First-principles data

- ruthenium monoaluminide (RuAl) in Pm-3m, freestanding 0.45 nm (100) film, 3 atomic planes, both outermost planes Al, [011] transport at 300 K: r²SCAN (remark: not checked against measurements; magnetic here, unlike the bulk, perhaps spuriously) width-normalized ballistic conductance 3.10 G₀/nm, Sharvin conductance per unit area 0.536 ×10¹⁵ S/m², ballistic G/A as a fraction of the bulk value 0.394, fraction of bulk conductivity at the same constant scattering time 0.367, G↑/(G↑ + G↓) in the ballistic limit (↑ = majority spin) 74 %
- tantalum(III) nitride (TaN) in P-6m2, freestanding 2.16 nm (0001) film, 15 atomic planes, both outermost planes Ta, [11-20] transport at 300 K: r²SCAN (remark: not checked against measurements; magnetic here, unlike the bulk, perhaps spuriously; functionals differ widely on its moments; another spin state competes) width-normalized ballistic conductance 6.89 G₀/nm, Sharvin conductance per unit area 0.247 ×10¹⁵ S/m², ballistic G/A as a fraction of the bulk value 6.90, fraction of bulk conductivity at the same constant scattering time 6.84, G↑/(G↑ + G↓) in the ballistic limit (↑ = majority spin) 19 %
- cobalt monoaluminide (CoAl) in Pm-3m, freestanding 1.22 nm (111) film, 15 atomic planes, both outermost planes Al, [10-1] transport at 300 K: r²SCAN on rescaled PBEsol geometries (remark: not checked against measurements) width-normalised ballistic conductance for a chemical potential shift of -0.2 eV 10.3 G₀/nm, width-normalised ballistic conductance for a chemical potential shift of -0.1 eV 11.1 G₀/nm, width-normalised ballistic conductance for a chemical potential shift of +0.1 eV 7.40 G₀/nm, width-normalised ballistic conductance for a chemical potential shift of +0.2 eV 6.93 G₀/nm
- nickel monosilicide (NiSi) in Pnma, freestanding 0.67 nm (010) film, thickness: 4 atomic layers, top-side adsorbate: ordered O at 3.5 atoms/nm², temperature: 300 K, transport direction: [001]: r²SCAN (remark: not checked against measurements) width-normalised ballistic conductance for a chemical potential shift of -0.2 eV 2.84 G₀/nm, width-normalised ballistic conductance for a chemical potential shift of -0.1 eV 2.95 G₀/nm, width-normalised ballistic conductance for a chemical potential shift of +0.1 eV 2.47 G₀/nm, width-normalised ballistic conductance for a chemical potential shift of +0.2 eV 3.38 G₀/nm
- wolfram (W) in Im-3m, freestanding 1.75 nm (100) film, [011] transport, 11 ML slab, 300 K: PBEsol on rescaled r²SCAN geometries (remark: not checked against measurements) width-normalised ballistic conductance for a chemical potential shift of -0.2 eV 17.8 G₀/nm, width-normalised ballistic conductance for a chemical potential shift of -0.1 eV 16.4 G₀/nm, width-normalised ballistic conductance for a chemical potential shift of +0.1 eV 16.0 G₀/nm, width-normalised ballistic conductance for a chemical potential shift of +0.2 eV 16.6 G₀/nm
- molybdenum (Mo) in Im-3m, freestanding 1.73 nm (100) film, [011] transport, 11 ML slab, 300 K: PBEsol + non-self-consistent spin-orbit coupling on rescaled r²SCAN geometries (remark: not checked against measurements) width-normalised ballistic conductance for a chemical potential shift of -0.2 eV 16.5 G₀/nm, width-normalised ballistic conductance for a chemical potential shift of -0.1 eV 17.1 G₀/nm, width-normalised ballistic conductance for a chemical potential shift of +0.1 eV 19.7 G₀/nm, width-normalised ballistic conductance for a chemical potential shift of +0.2 eV 21.0 G₀/nm
- IrAl in Pm-3m, free-standing 3.03 nm thick (111) film, 35 atomic layers, both faces Al-terminated, 300 K, current along [10-1]: RPBE on rescaled r²SCAN geometries (remark: not checked against measurements) width-normalized ballistic conductance 11.6 G₀/nm, Sharvin conductance per unit area 0.294 ×10¹⁵ S/m², ballistic G/A as a fraction of the bulk value 0.916, fraction of bulk conductivity at the same constant scattering time 0.742
- elemental ruthenium (Ru) in P63/mmc, freestanding 2.99 nm (0001) film, [1-100] transport, 14 ML slab, 300 K: PBEsol + non-self-consistent spin-orbit coupling on rescaled r²SCAN geometries (remark: not checked against measurements) width-normalised ballistic conductance for a chemical potential shift of -0.2 eV 55.5 G₀/nm, width-normalised ballistic conductance for a chemical potential shift of -0.1 eV 55.2 G₀/nm, width-normalised ballistic conductance for a chemical potential shift of +0.1 eV 57.2 G₀/nm, width-normalised ballistic conductance for a chemical potential shift of +0.2 eV 57.4 G₀/nm
- dinickel silicide (Ni2Si) in Pnma, freestanding 0.35 nm (001) film, 6 atomic planes, Ni termination top and bottom, bulk-truncated d_12(Ni–Si) = 0.64 Å, 300 K, I ∥ [010]: RPBE on rescaled r²SCAN geometries (remark: not checked against measurements) width-normalized ballistic conductance 5.48 G₀/nm, Sharvin conductance per unit area 1.19 ×10¹⁵ S/m², ballistic G/A as a fraction of the bulk value 1.84, fraction of bulk conductivity at the same constant scattering time 2.33
- NbAs in I41md, free-standing 0.59 nm thick (001) film, 4 atomic layers, unlike faces with the top one Nb-terminated, with 8.3 N atoms/nm² adsorbed in an ordered layer on the top face, 300 K, current along the less conductive in-plane <100> axis: r²SCAN (remark: not checked against measurements) width-normalized ballistic conductance 5.06 G₀/nm, Sharvin conductance per unit area 0.665 ×10¹⁵ S/m², ballistic G/A as a fraction of the bulk value 13.2, fraction of bulk conductivity at the same constant scattering time 7.32
- copper (Cu) in Fm-3m, freestanding 1.86 nm (111) film, thickness: 9 atomic layers, top-side adsorbate: ordered F at 9 atoms/nm², temperature: 300 K, transport direction: [10-1]: r²SCAN (remark: not checked against measurements) width-normalised ballistic conductance for a chemical potential shift of -0.2 eV 21.1 G₀/nm, width-normalised ballistic conductance for a chemical potential shift of -0.1 eV 21.6 G₀/nm, width-normalised ballistic conductance for a chemical potential shift of +0.1 eV 20.2 G₀/nm, width-normalised ballistic conductance for a chemical potential shift of +0.2 eV 20.3 G₀/nm
- iridium (Ir) in Fm-3m, freestanding 1.78 nm (111) film, [1-21] transport, 8 ML slab, 300 K: r²SCAN (remark: not checked against measurements) width-normalised ballistic conductance for a chemical potential shift of -0.2 eV 41.0 G₀/nm, width-normalised ballistic conductance for a chemical potential shift of -0.1 eV 39.9 G₀/nm, width-normalised ballistic conductance for a chemical potential shift of +0.1 eV 37.5 G₀/nm, width-normalised ballistic conductance for a chemical potential shift of +0.2 eV 36.5 G₀/nm
- metallic rhodium (Rh) in Fm-3m, freestanding 3.04 nm (100) film, [011] transport, 16 ML slab, 300 K: PBEsol on rescaled r²SCAN geometries (remark: not checked against measurements) width-normalized ballistic conductance 72.1 G₀/nm, Sharvin conductance per unit area 1.85 ×10¹⁵ S/m², ballistic G/A as a fraction of the bulk value 0.795, fraction of bulk conductivity at the same constant scattering time 0.640
- ruthenium monosilicide (RuSi) in Pm-3m, freestanding 0.62 nm (110) film, [001] transport, 3 ML slab, 300 K: PBEsol + non-self-consistent spin-orbit coupling on rescaled r²SCAN geometries (remark: not checked against measurements) width-normalized ballistic conductance 8.02 G₀/nm, Sharvin conductance per unit area 1.01 ×10¹⁵ S/m², ballistic G/A as a fraction of the bulk value 2.29, fraction of bulk conductivity at the same constant scattering time 1.28
- MoP in P-6m2, free-standing 3.98 nm thick (0001) film, 25 atomic layers, both faces Mo-terminated, 300 K, current along [11-20]: PBEsol + non-self-consistent spin-orbit coupling on rescaled r²SCAN geometries (remark: not checked against measurements) width-normalized ballistic conductance 30.7 G₀/nm, Sharvin conductance per unit area 0.603 ×10¹⁵ S/m², ballistic G/A as a fraction of the bulk value 0.962, fraction of bulk conductivity at the same constant scattering time 0.729
- Ag in Fm-3m, free-standing 1.23 nm thick (100) film, 6 atomic layers, 300 K, current along [011]: PBEsol + non-self-consistent spin-orbit coupling on rescaled r²SCAN geometries (remark: not checked against measurements) width-normalized ballistic conductance 13.6 G₀/nm, Sharvin conductance per unit area 0.866 ×10¹⁵ S/m², ballistic G/A as a fraction of the bulk value 0.937, fraction of bulk conductivity at the same constant scattering time 0.865
- rhodium aluminide (RhAl) in Pm-3m, freestanding 0.84 nm (110) film, [001] transport, 4 ML slab, 300 K: PBEsol + non-self-consistent spin-orbit coupling on rescaled r²SCAN geometries (remark: not checked against measurements) width-normalized ballistic conductance 8.03 G₀/nm, Sharvin conductance per unit area 0.740 ×10¹⁵ S/m², ballistic G/A as a fraction of the bulk value 1.55, fraction of bulk conductivity at the same constant scattering time 1.20
- titanium monosilicide (TiSi) in Pnma, freestanding 0.91 nm (010) film, [100] transport, 5 ML slab, 300 K: r²SCAN (remark: not checked against measurements; very sensitive to the Fermi level) width-normalized ballistic conductance 1.65 G₀/nm, Sharvin conductance per unit area 0.141 ×10¹⁵ S/m², ballistic G/A as a fraction of the bulk value 0.590, fraction of bulk conductivity at the same constant scattering time 0.281
- scandium trialuminide (Al3Sc) in Pm-3m, freestanding 1.18 nm (111) film, thickness: 5 atomic layers, top-side adsorbate: ordered O at 3.5 atoms/nm², temperature: 300 K, transport direction: [10-1]: r²SCAN (remark: not checked against measurements) width-normalized ballistic conductance 4.78 G₀/nm, Sharvin conductance per unit area 0.314 ×10¹⁵ S/m², ballistic G/A as a fraction of the bulk value 0.549, fraction of bulk conductivity at the same constant scattering time 0.257, ballistic conductance ratio G/G_clean (same crystallographic direction) 0.923
- moly disilicide (MoSi2) in I4/mmm, freestanding 0.59 nm (101) film, 6 atomic layers, Si termination top and bottom, bulk-truncated d_12(Si–Mo) = 0.99 Å, ordered F adatoms (7.4 nm⁻²) on the top face only, 300 K, I ∥ [1-1-1]: PBEsol on rescaled r²SCAN geometries (remark: not checked against measurements) width-normalized ballistic conductance 2.79 G₀/nm, Sharvin conductance per unit area 0.365 ×10¹⁵ S/m², ballistic G/A as a fraction of the bulk value 2.35, fraction of bulk conductivity at the same constant scattering time 1.31, ballistic conductance ratio G/G_clean (same crystallographic direction) 0.616
- aluminium (Al) in Fm-3m, freestanding 2.99 nm (111) film, [1-21] transport, 13 ML slab, 300 K: PBEsol on rescaled r²SCAN geometries (remark: not checked against measurements) width-normalised ballistic conductance for a chemical potential shift of -0.2 eV 48.9 G₀/nm, width-normalised ballistic conductance for a chemical potential shift of -0.1 eV 46.4 G₀/nm, width-normalised ballistic conductance for a chemical potential shift of +0.1 eV 47.9 G₀/nm, width-normalised ballistic conductance for a chemical potential shift of +0.2 eV 50.1 G₀/nm
- platinum monosilicide (PtSi) in Pnma, freestanding 1.12 nm (100) film, 16 atomic planes, Si termination top and bottom, bulk-truncated d_12(Si–Pt) = 0.96 Å, 300 K, I ∥ [010]: PBEsol on rescaled r²SCAN geometries (remark: not checked against measurements) width-normalized ballistic conductance 6.15 G₀/nm, Sharvin conductance per unit area 0.427 ×10¹⁵ S/m², ballistic G/A as a fraction of the bulk value 0.982, fraction of bulk conductivity at the same constant scattering time 0.954
- tantalum monophosphide (TaP) in I41md, freestanding 0.66 nm (100) film, [001] transport, 4 ML slab, 300 K: PBEsol on rescaled r²SCAN geometries (remark: not checked against measurements) width-normalised ballistic conductance for a chemical potential shift of -0.2 eV 1.43 G₀/nm, width-normalised ballistic conductance for a chemical potential shift of -0.1 eV 1.26 G₀/nm, width-normalised ballistic conductance for a chemical potential shift of +0.1 eV 2.44 G₀/nm, width-normalised ballistic conductance for a chemical potential shift of +0.2 eV 3.32 G₀/nm
- copper dialuminide (CuAl2) in I4/mcm, freestanding 2.26 nm (110) film, atomic layers: 21, termination: Al on both faces, as-cut spacing to next Al layer: 1.35 Å, temperature: 300 K, transport direction: [1-1-1]: RPBE on rescaled r²SCAN geometries (remark: not checked against measurements) width-normalized ballistic conductance 23.1 G₀/nm, Sharvin conductance per unit area 0.776 ×10¹⁵ S/m², ballistic G/A as a fraction of the bulk value 0.799, fraction of bulk conductivity at the same constant scattering time 0.617
- Pd2Si in P-62m, free-standing 0.56 nm thick (10-10) film, 7 atomic layers, both faces Pd-terminated and cut 0.34 Å above the next Si layer, 300 K, current along [1-210]: RPBE on rescaled r²SCAN geometries (remark: not checked against measurements) width-normalised ballistic conductance for a chemical potential shift of -0.2 eV 3.35 G₀/nm, width-normalised ballistic conductance for a chemical potential shift of -0.1 eV 2.88 G₀/nm, width-normalised ballistic conductance for a chemical potential shift of +0.1 eV 1.98 G₀/nm, width-normalised ballistic conductance for a chemical potential shift of +0.2 eV 2.14 G₀/nm
- columbium (Nb) in Im-3m, freestanding 3.05 nm (110) film, [1-1-1] transport, 13 ML slab, 300 K: PBEsol + non-self-consistent spin-orbit coupling on rescaled r²SCAN geometries (remark: not checked against measurements) width-normalised ballistic conductance for a chemical potential shift of -0.2 eV 63.5 G₀/nm, width-normalised ballistic conductance for a chemical potential shift of -0.1 eV 63.0 G₀/nm, width-normalised ballistic conductance for a chemical potential shift of +0.1 eV 54.8 G₀/nm, width-normalised ballistic conductance for a chemical potential shift of +0.2 eV 51.1 G₀/nm
- CoSi2 in Fm-3m, free-standing 0.61 nm thick (111) film, 6 atomic layers, both faces Si-terminated and cut 0.77 Å above the next Co layer, with 8.2 O atoms/nm² adsorbed in an ordered layer on the top face, 300 K, current along [1-21]: RPBE on rescaled r²SCAN geometries (remark: not checked against measurements) width-normalised ballistic conductance for a chemical potential shift of -0.2 eV 4.82 G₀/nm, width-normalised ballistic conductance for a chemical potential shift of -0.1 eV 6.63 G₀/nm, width-normalised ballistic conductance for a chemical potential shift of +0.1 eV 6.31 G₀/nm, width-normalised ballistic conductance for a chemical potential shift of +0.2 eV 5.67 G₀/nm
- tungsten silicide (WSi2) in I4/mmm, freestanding 0.68 nm (110) film, thickness: 3 atomic layers, top-side adsorbate: ordered N at 5.6 atoms/nm², temperature: 300 K, transport direction: [1-10]: r²SCAN (remark: not checked against measurements) width-normalized ballistic conductance 5.85 G₀/nm, Sharvin conductance per unit area 0.665 ×10¹⁵ S/m², ballistic G/A as a fraction of the bulk value 5.07, fraction of bulk conductivity at the same constant scattering time 2.29, ballistic conductance ratio G/G_clean (same crystallographic direction) 0.836
- NiAl in Pm-3m, free-standing 1.29 nm thick (100) film, 9 atomic layers, both faces Al-terminated, 300 K, current along [011]: r²SCAN (remark: not checked against measurements) width-normalized ballistic conductance 15.7 G₀/nm, Sharvin conductance per unit area 0.946 ×10¹⁵ S/m², ballistic G/A as a fraction of the bulk value 0.920, fraction of bulk conductivity at the same constant scattering time 0.956
- elemental tantalum (Ta) in Im-3m, freestanding 1.16 nm (100) film, [001] transport, 7 ML slab, 300 K: PBEsol on rescaled r²SCAN geometries (remark: not checked against measurements) width-normalized ballistic conductance 16.1 G₀/nm, Sharvin conductance per unit area 1.08 ×10¹⁵ S/m², ballistic G/A as a fraction of the bulk value 0.586, fraction of bulk conductivity at the same constant scattering time 0.467
- TaAs in I41md, free-standing 1.72 nm thick (100) film, 10 atomic layers, 300 K, current along [010]: r²SCAN (remark: not checked against measurements; very sensitive to the Fermi level) width-normalised ballistic conductance for a chemical potential shift of -0.2 eV 4.57 G₀/nm, width-normalised ballistic conductance for a chemical potential shift of -0.1 eV 4.08 G₀/nm, width-normalised ballistic conductance for a chemical potential shift of +0.1 eV 2.68 G₀/nm, width-normalised ballistic conductance for a chemical potential shift of +0.2 eV 4.11 G₀/nm
- zirconium(III) nitride (ZrN) in Fm-3m, freestanding 0.69 nm (100) film, [001] transport, 3 ML slab, 300 K: PBEsol on rescaled r²SCAN geometries (remark: not checked against measurements) width-normalized ballistic conductance 8.33 G₀/nm, Sharvin conductance per unit area 0.945 ×10¹⁵ S/m², ballistic G/A as a fraction of the bulk value 0.893, fraction of bulk conductivity at the same constant scattering time 0.784